Simulation summary

Within PET-MAD-S 1.6 (machine-learned potential), zirconium titanium nitride (Zr5Ti2N7) in I4/mmm, No. 139 is found to have an elastic stiffness coefficient c44 of 103.3 GPa and a Hill-averaged Poisson ratio of 0.242.
Within r2SCAN meta-GGA, a neutral Si-on-Se antisite (site 2 of 2) in Y4SiSe3 in I4/mmm (32-atom cell, from the pure elements) is found to have an E_f of 2.0 eV.
Within r²SCAN+rVV10, a neutral O vacancy defect (site 1 of 3) in h-MnLiBO3 (36-atom cell, chemical potentials of the pure elements) (remark: not the ground state) is found to have an E_f of 6.2 eV.
Within HSE06 hybrid DFT, a neutral In vacancy defect in GaInNAs in Pmm2, No. 25 (calculated in a cell of 32 atoms) is found to have a D(E) averaged from about 0.4 eV below to about 0.4 eV above E_F of 0.069 states/eV per atom.
Cu on the Ir site (next to 6 Ir and 6 Ta) in Ta4Ir5 intermetallic in I4/mmm, No. 139 (1/15 substitution) was studied in r²SCAN+rVV10, where its D(E) averaged from about 0.4 eV below to about 0.4 eV above E_F equals 0.621 states/eV per atom.
The (110) face of NaCl-type GdP (10.0 Å thin film) was studied in LDA (VWN) (remark: doubtful), where its degree of spin polarisation around E_F equals 3.55 %.
The (11-20) face of yttrium nitride (Y4N3) in R-3m, No. 166 (3.5 Å thin film) was studied in HSE06 hybrid DFT (remark: doubtful: it includes the strain energy of another functional's geometry), where its surface energy equals 1.1 J/m2.
PtCoRh3Ni3 intermetallic in Pmm2, No. 25 was studied in r2SCAN meta-GGA, where its magnetization M equals 1.0 μB per atom.
Neutral antisite Sn on the Pd sublattice (site 1 of 3) in strontium palladium tin arsenide (Sr2Pd4Sn3As) in P-4m2, No. 115 (calculated in a cell of 30 atoms) was studied in HSE03, where its D(E) averaged from about 0.4 eV below to about 0.4 eV above E_F equals 0.415 states/eV per atom.
The (110) face of TaFe4Al3 intermetallic in P4/mmm, No. 123 (6.2 Å thin film) was studied in PBEsol+DMFT, where its long-time d-shell moment in the paramagnet (maximum over sites) equals 1.703 Bohr magnetons, its maximum instantaneous local moment of a d shell equals 2.248 Bohr magnetons and its quasiparticle mass enhancement factor m*/m_b equals 2.984.
Sn substituting for In in ScZrIn in P63/mmc (1 in 12) was studied in HSE06 hybrid DFT (remark: doubtful: the cells may differ in a second way, such as a distortion that only some of them made, so their differences needn't come from the stated change), where its D(E) averaged from about 0.4 eV below to about 0.4 eV above E_F equals 0.798 states/eV per atom.
Within GGA-PBEsol, the (100) face of ReCs2FBr5 in I4mm, No. 107 (14.9 Å thin film) (remark: not the ground state) is found to have a magnetization M of 0.3 μB per atom.